First-principles data

rev-vdW-DF2 predicts that the RuF5* → RuF4* + F* step on RuAl(100) with Al termination and 11.2 F per nm² preadsorbed (1.07 nm² cell) (remark: the surface itself rearranges; the layer rearranges into a higher form than its reference, and a lower one may exist) has a length of the breaking Ru-F bond in the transition state of 2.45 Å, a magnitude of the TS imaginary frequency with the slab atoms held fixed of 148 cm⁻¹, a net Bader charge of the adsorbate at the transition state of -2.62 e and a ZPE difference between transition state and initial state of -0.03 eV.